{"compound": "trigonal Si₆As₈Se₃", "space_group": "P31m", "method": "r²SCAN+D4", "formation energy [eV/atom]": -0.10}
{"compound": "tetragonal Ca₂BeH₂F₄(102)", "space_group": "I-42m", "method": "r²SCAN+rVV10", "remark": "perhaps lowered by a distortion", "surface energy [J/m2]": 0.82}
{"compound": "trigonal intermetallic Au₂Zn₃", "space_group": "P-3m1", "method": "r²SCAN+rVV10", "volume [Å³/atom]": 16.9}
{"compound": "rhombohedral SbPo₂Te₂(01-18)", "space_group": "R-3m", "method": "r²SCAN+rVV10", "surface energy [J/m2]": 0.30}
{"compound": "orthorhombic ZnCoAlO₄ (zinc cobalt aluminum oxide)", "space_group": "Imma", "system": "temperature: 300, mass of: Co, mass: 69.7", "method": "Boltzmann equation in the hybrid HSE06, with Co's mass set to 69.7", "mean lattice thermal conductivity at 300 K by the Boltzmann equation in HSE06, with one element's mass changed [W/(m K)]": 44.78, "lattice thermal conductivity in its best direction at 300 K by the Boltzmann equation in HSE06, with one element's mass changed [W/(m K)]": 48.98, "lattice thermal conductivity in its worst direction at 300 K by the Boltzmann equation in HSE06, with one element's mass changed [W/(m K)]": 42.42, "ratio of the best direction's lattice thermal conductivity to the worst's at 300 K by the Boltzmann equation in HSE06, with one element's mass changed": 1.15, "mean lattice thermal conductivity with one isotope of each element at 300 K by the Boltzmann equation in HSE06, with one element's mass changed [W/(m K)]": 46.37, "mean width of the phonons, as a share of their frequency, at 300 K by the Boltzmann equation in HSE06, with one element's mass changed [%]": 0.53}
{"compound": "monoclinic (NO)F·4HF", "space_group": "Cc", "method": "HSE", "calculated band gap [eV]": 5.76}
{"compound": "orthorhombic intermetallic Ca₂Cu", "space_group": "Pnma", "method": "r²SCAN", "phonon-limited resistivity at 300 K along the best direction in r2SCAN, with any correction for spin-orbit coupling [μΩ cm]": 15.38}
{"compound": "tetragonal Cu₂HgTiS₄ (copper mercury titanium sulfide)", "space_group": "P-42m", "system": "(100) surface plane", "method": "r²SCAN", "surface energy [J/m2]": 0.44}
{"compound": "hexagonal Cr₉C₇N₂", "space_group": "P-6m2", "system": "spin-orbit: if heavy", "method": "phonons alone in r²SCAN, at 300 K", "phonon-limited resistivity at 300 K [μΩ cm]": 8.28, "mean free path of electrons at 300 K in r2SCAN, with any correction for spin-orbit coupling [nm]": 22.9}
{"compound": "MgAl2SiN4", "space_group": "Pc", "method": "r²SCAN", "volume [Å³/atom]": 10.5}
{"compound": "nordenskiöldine (CaSn(BO₃)₂)", "method": "HSE", "calculated band gap [eV]": 5.88}
{"compound": "Ga3(SeO4)2F5", "space_group": "C2/c", "method": "HSE", "calculated band gap [eV]": 5.40}
{"compound": "HgCd3Se8", "space_group": "R-3", "method": "r²SCAN+rVV10", "bulk modulus [GPa]": 59}
{"compound": "Fe5Co4Al", "space_group": "R-3m", "method": "phonons alone in PBEsol, with the spins held in order, at 300 K", "phonon-limited resistivity at 300 K [μΩ cm]": 4.97, "phonon-limited mean free path of electrons at 300 K [nm]": 36.1}
{"compound": "triclinic ordered Hf₀.₇₅Zr₀.₂₅O₂", "space_group": "P1", "method": "r²SCAN", "density [g/cm³]": 9.33, "energy above competing phases [meV/atom]": 20, "cohesive energy [eV/atom]": 7.73}
{"compound": "orthorhombic Tl₂HgSe₂ (thallium mercury selenide)", "space_group": "Cmc2₁", "method": "r²SCAN+rVV10", "formation energy [eV/atom]": -0.33}